1. L10 FeNi, shear strain of +3.38% between the [100] and [001] directions: PBEsol+DMFT largest paramagnetic-state d-shell local moment at long times 2.070 μB, instantaneous d-shell moment (maximum over sites) 2.498 μB
2. CdZnTe2 (P-4m2), uniaxially strained by +1.5% along [110]: LDA computed electronic band gap 0.57 eV
3. MnSc6As2 (P-62m): PET-OMat-S (machine-learned potential) (remark: without LO-TO splitting) highest-frequency Γ mode without LO–TO splitting 256 cm⁻¹
4. Au8Ag2InGa (P2/m): r2SCAN (remark: doubtful: it includes the strain energy of another functional's geometry) energy difference ΔE with respect to the C2/m ordered configuration -0.947 meV/atom